Calculated properties

crystal  space group  case  theory  remark  result
Cu1 Mg1 P1  P4/nmm  -  revPBE0  -  calculated min. direct gap 1.988 eV
Ge1 O8 Si2 Ti1  Immm  -  PBEsol  -  me* 0.97 m0
Pt7 Zr1  Fm-3m  -  MACE-MPA-0 (machine-learned potential)  -  lowest zone-center optical phonon frequency (negative if imaginary) 70.13 cm⁻¹
Be1 Br1 I3 Zn1  P1  -  LAK  doubtful: it includes the strain energy of another functional's geometry  alloy formation enthalpy from the I222 parent compounds BeZnI4 and BeZnBr4 4.078 meV atom⁻¹
S1 Se2 Te1 Zn4  P3m1  -  PBEsol  -  lowest zone-center optical phonon frequency (negative if imaginary) 36.18 cm⁻¹; average κL at 300 K 9.629 W/m·K; lattice thermal conductivity perpendicular to the c axis at 300 K 10.50 W/m·K; κL along the c axis at 300 K 7.880 W/m·K; average lattice thermal conductivity of the isotopically pure crystal at 300 K 10.02 W/m·K
Ag3 Cu1 Ge2 S4 Te2  P1  -  r²SCAN+D3(BJ)  -  me* 0.11 m0
Ga1 Mg2 Si1  Amm2  -  SevenNet-l3i5 (machine-learned potential)  -  lowest zone-center optical phonon frequency (negative if imaginary) 94.71 cm⁻¹
Ga1 Ge1 S1 Sb1  P3m1  -  HSE06+D3(BJ)  -  volume per atom 24.6 Å^3/atom
A15 V3Sn  -  +1% biaxial strain in the (001) plane  r²SCAN+SOC  -  electronic density of states near the Fermi level (within about 0.2 eV) 1.347 states/eV per atom; strain energy 2.446 meV atom⁻¹; mean in-plane stress σ∥ (positive = tensile) 2.395 GPa
Co1 Ge1 Ti1  P-62m  -1.2% uniaxial strain along [11-20]  PET-OMat-S (machine-learned potential)  without LO-TO splitting  maximum zone-center phonon frequency (no LO-TO splitting) 307 cm⁻¹
Al  P6/mmm  -  HSE06  without LO-TO splitting  maximum zone-center phonon frequency (no LO-TO splitting) 320 cm⁻¹
magnesium hexafluorosilicate  R-3  -  PBEsol  -  bulk modulus 27 GPa